First-principles data

[r2SCAN] intermetallic MnAg₂Au (space group I4̄m2, tetragonal): density of states at the Fermi level with spin-orbit coupling = 0.34 per eV per atom
[r2SCAN] intermetallic YMg₂Au₈ (space group C2/m, monoclinic): density of states at the Fermi level with spin-orbit coupling = 0.26 per eV per atom